Calculated properties

Within HSE06@PBE, a (0 0 1)-oriented surface of rock-salt magnesium monosulfide (Fm3̄m, no. 225) (13.1 Å film) is found to have a conduction band minimum below the vacuum level of 2.42 eV. The (11-20) surface of WAlN2 (P3m1) (5.9 Å film) was studied in DFT (PBE), where its conduction band minimum below the vacuum level equals 3.36 eV. A free-standing 2D crystal of WTe₂ (tungsten(IV) telluride) (under +2% of biaxial strain in its plane) was studied in DFT (PBEsol), where its conduction band minimum below the vacuum level equals 3.87 eV. Within PBE+D3, a free-standing 2D crystal of ordered GaTe₀.₅Se₀.₅ (P3m1, no. 156) (3 layers) (remark: doubtful) is found to have a conduction band minimum below the vacuum level of 4.81 eV. A (112̄0)-oriented surface of In₃PAs₂ (P3m1, no. 156) (4.3 Å film) was studied in DFT (PBE), where its conduction band minimum below the vacuum level equals 3.58 eV. Within HSE06 hybrid DFT, a free-standing 2D crystal of PbSnO₂ (P4mm, no. 99) (1 layer) (remark: doubtful) is found to have a conduction band minimum below the vacuum level of 3.00 eV. Within DFT-LDA, a sheet of Ge2SeS (Pmc21) (3 layers) (remark: doubtful) is found to have a conduction band minimum below the vacuum level of 3.77 eV. Within DFT (PBEsol), the (100) surface of rutile GeO2 (P42/mnm) (8.9 Å film) is found to have a conduction band minimum below the vacuum level of 6.21 eV. The (111) surface of diamond cubic Si (Fd-3m) (18.8 Å film, hydrogen-capped) was studied in DFT (PBEsol), where its conduction band minimum below the vacuum level equals 3.96 eV. A (1 0 0)-oriented surface of HfNbNO₃ (P2₁, no. 4) (5.0 Å film) was studied in PBE0@PBE, where its conduction band minimum below the vacuum level equals 3.68 eV. Within WC, a (010) surface slab of PbTe (lead monotelluride) (about 8 Å thick, with S for the outermost Te) is found to have a conduction band minimum below the vacuum level of 4.26 eV. Within DFT (PBEsol), the (010) surface of SnSi5 (Imm2) (11.9 Å film, hydrogen-capped) is found to have a conduction band minimum below the vacuum level of 3.78 eV. Within PBE+D3(BJ), a sheet of 4H-CdI2 (P63mc) (2 layers) is found to have a conduction band minimum below the vacuum level of 3.94 eV. A (1 1 0)-oriented surface of Cs₂SiF₆ (caesium hexafluorosilicate) (Fm3̄m, no. 225) (12.5 Å film) was studied in r²SCAN+rVV10, where its conduction band minimum below the vacuum level equals 0.77 eV. Within r2SCAN meta-GGA, a free-standing 2D crystal of O1-nickel(IV) oxide (P3̄m1, no. 164) (1 layer) is found to have a conduction band minimum below the vacuum level of 7.15 eV. A (0 0 1)-oriented surface of rock-salt tin monotelluride (12.6 Å film) was studied in revPBE (remark: doubtful: the k-points may have missed a band edge, or a crossing of bands), where its conduction band minimum below the vacuum level equals 3.37 eV. Experiment gives SnTe (cubic, Fm-3m) an electron affinity of 4.5 eV (298 K). Within r2SCAN meta-GGA, the (001) surface of MgO (Fm-3m) (8.4 Å film) is found to have a conduction band minimum below the vacuum level of 1.20 eV. Measurements on MgO (Fm-3m) find an electron affinity of 0.85 eV. Within HSE06@PBE, a (0 0 1)-oriented surface of monoclinic zirconium oxide (P2₁/c, no. 14) (10.6 Å film) is found to have a conduction band minimum below the vacuum level of 2.53 eV. Measurements on ZrO2 (phase not stated) find an electron affinity of 2.4 eV. Within r²SCAN+rVV10, a free-standing 2D crystal of B₂CSe (R3m, no. 160) (4 layers) (remark: doubtful) is found to have a conduction band minimum below the vacuum level of 3.42 eV. Within DFT (PBEsol), a (1 0 0)-oriented surface of ordered PbS₀.₅Se₀.₅ (P4/nmm, no. 129) (6.4 Å film) is found to have a conduction band minimum below the vacuum level of 3.99 eV. Within PBE+D3(BJ), a free-standing 2D crystal of ZnWO₄ (zinc tungsten oxide) (C2/c, no. 15) (2 layers) is found to have a conduction band minimum below the vacuum level of 4.20 eV. Within r2SCAN meta-GGA, a (0 0 1)-oriented surface of NiWO₄ (nickel tungsten oxide) (P2/c, no. 13) (7.4 Å film) is found to have a conduction band minimum below the vacuum level of 5.40 eV. Within r²SCAN+rVV10, a (0 1 0)-oriented surface of ordered Sc₀.₅Al₀.₅N (Pna2₁, no. 33) (3.4 Å film) is found to have a conduction band minimum below the vacuum level of 2.06 eV. A (1 1 1)-oriented surface of CaCl₂ (calcium dichloride) (Fm3̄m, no. 225) (7.6 Å film) was studied in r2SCAN meta-GGA, where its conduction band minimum below the vacuum level equals 1.83 eV. Within DFT (PBEsol), a (112̄0)-oriented surface of Mg₂Cd₂HgS₅ (R3m, no. 160) (8.2 Å film) is found to have a conduction band minimum below the vacuum level of 4.22 eV. Within rSCAN, a (0 1 0)-oriented surface of TiSiN₂O (Cc, no. 9) (11.6 Å film) is found to have a conduction band minimum below the vacuum level of 3.33 eV. A (1 0 0)-oriented surface of YSc₂InN₄ (I4̄m2, no. 119) (11.6 Å film) was studied in revTPSS, where its conduction band minimum below the vacuum level equals 2.54 eV. Within WC, a (112̄0)-oriented surface of CaBe₂CS (P3m1, no. 156) (5.1 Å film) is found to have a conduction band minimum below the vacuum level of 1.90 eV. Within r²SCAN+D3(BJ), a free-standing 2D crystal of PbZrBr₆ (P312, no. 149) (3 layers) is found to have a conduction band minimum below the vacuum level of 4.24 eV. Within PBE0@PBE, a (0 1 0)-oriented surface of ordered AlP₀.₇₅As₀.₂₅ (Cm, no. 8) (9.8 Å film) is found to have a conduction band minimum below the vacuum level of 4.18 eV. Within vdW-DF-cx, a (110) film of BP (about 10 Å thick, with N for the outermost P) is found to have a conduction band minimum below the vacuum level of 4.26 eV. Within r2SCAN meta-GGA, a (1 0 0)-oriented surface of Ga₂AlP₃ (I4̄m2, no. 119) (3.9 Å film) is found to have a conduction band minimum below the vacuum level of 3.66 eV.